Calculated properties

| crystal | space group | case | functional | result |
|---|---|---|---|---|
| intermetallic Ti₂Pt₂InBi | I-42d | T/K = 600 | r²SCAN | cubic forces at classical thermal displacements percent of harmonic 22; four phonon percent of heat carrying phonons scattering 10; tunnelling percent of conductivity 4 |
| BiMn(BO3)2 | P-1 | at 600 K | r2SCAN+U | cubic forces at classical thermal displacements percent of harmonic 19; four phonon percent of heat carrying phonons scattering 14; tunnelling percent of conductivity 29 |
| barium strontium telluride (BaSr₅Te₆) | C2/m | T/K = 600 | r2SCAN+rVV10 | cubic forces at classical thermal displacements percent of harmonic 29; four phonon percent of heat carrying phonons scattering 20 |
| MgZnS2 | Pmc21 | at 300 K | r²SCAN | cubic forces at classical thermal displacements percent of harmonic 21; four phonon percent of heat carrying phonons scattering 9; tunnelling percent of conductivity 1 |
| MnAlCrO₄ spinel | Imma | T/K = 300 | r2SCAN+U | cubic forces at classical thermal displacements percent of harmonic 14; four phonon percent of heat carrying phonons scattering 3; tunnelling percent of conductivity 2 |
| PrYbS3 | Cmcm | at 600 K | r²SCAN | cubic forces at classical thermal displacements percent of harmonic 26; four phonon percent of heat carrying phonons scattering 15; tunnelling percent of conductivity 10 |
| zirconium tetrafluoride | P2₁/c | T/K = 300 | r²SCAN | cubic forces at classical thermal displacements percent of harmonic 15; four phonon percent of heat carrying phonons scattering 6; tunnelling percent of conductivity 13 |
| ZrSe₂S | P2₁/m | T/K = 600 | r2SCAN+rVV10 | cubic forces at classical thermal displacements percent of harmonic 24; four phonon percent of heat carrying phonons scattering 13; tunnelling percent of conductivity 4 |
| Mg2PSe | R3m | at 300 K | r²SCAN | cubic forces at classical thermal displacements percent of harmonic 21; four phonon percent of heat carrying phonons scattering 9; tunnelling percent of conductivity 15 |
| perovskite CaTcO₃ | - | T/K = 300 | r²SCAN | cubic forces at classical thermal displacements percent of harmonic 15; four phonon percent of heat carrying phonons scattering 8; tunnelling percent of conductivity 5 |
| NASICON-type cesium zirconium phosphate | - | T/K = 600 | r²SCAN | cubic forces at classical thermal displacements percent of harmonic 18; four phonon percent of heat carrying phonons scattering 34; tunnelling percent of conductivity 53 |
| lanthanum scandium oxide (La₃Sc₅O₁₂) | Ia-3d | T/K = 300 | r²SCAN | cubic forces at classical thermal displacements percent of harmonic 15; four phonon percent of heat carrying phonons scattering 4; tunnelling percent of conductivity 23 |
| ZrGa2-type TiAl₂ | - | T/K = 300 | r²SCAN | cubic forces at classical thermal displacements percent of harmonic 12; four phonon percent of heat carrying phonons scattering 9; tunnelling percent of conductivity 1 |
| RbLiCe2S4 | Cmcm | at 300 K | r2SCAN+rVV10 | cubic forces at classical thermal displacements percent of harmonic 19; four phonon percent of heat carrying phonons scattering 12; tunnelling percent of conductivity 5 |
| Sr2Ni(BO3)2 | C2/m | at 600 K | r2SCAN+U | cubic forces at classical thermal displacements percent of harmonic 20; four phonon percent of heat carrying phonons scattering 14; tunnelling percent of conductivity 21 |
| indium(III) bromide | C2/m | T/K = 600 | r2SCAN+rVV10 | cubic forces at classical thermal displacements percent of harmonic 28; four phonon percent of heat carrying phonons scattering 20; tunnelling percent of conductivity 19 |
| wurtzite gallium phosphide | - | T/K = 600 | r²SCAN | cubic forces at classical thermal displacements percent of harmonic 22; four phonon percent of heat carrying phonons scattering 32; tunnelling percent of conductivity 0.00 |
| magnesium molybdenum oxide (MgMo₂O₄) | Fd-3m | T/K = 600 | r2SCAN+U | cubic forces at classical thermal displacements percent of harmonic 24; four phonon percent of heat carrying phonons scattering 31; tunnelling percent of conductivity 4 |
| gallium tantalate | C2/m | T/K = 300 | r²SCAN | cubic forces at classical thermal displacements percent of harmonic 13; four phonon percent of heat carrying phonons scattering 6; tunnelling percent of conductivity 5 |
| barium strontium telluride (Ba₅SrTe₆) | C2/m | T/K = 300 | r2SCAN+rVV10 | cubic forces at classical thermal displacements percent of harmonic 21; four phonon percent of heat carrying phonons scattering 15 |
| Mg3Ga2Se6 | R3 | at 600 K | r2SCAN+rVV10 | cubic forces at classical thermal displacements percent of harmonic 28; four phonon percent of heat carrying phonons scattering 15; tunnelling percent of conductivity 8 |
| CsCr(CO₃)₂ | R-3 | T/K = 600 | r2SCAN+U | cubic forces at classical thermal displacements percent of harmonic 19; four phonon percent of heat carrying phonons scattering 24; tunnelling percent of conductivity 18 |
| SbOSe | C2 | T/K = 600 | r2SCAN+rVV10 | cubic forces at classical thermal displacements percent of harmonic 26; four phonon percent of heat carrying phonons scattering 17; tunnelling percent of conductivity 13 |
| BaTh(PO4)2 | C2/c | at 600 K | r²SCAN | cubic forces at classical thermal displacements percent of harmonic 18; four phonon percent of heat carrying phonons scattering 20; tunnelling percent of conductivity 44 |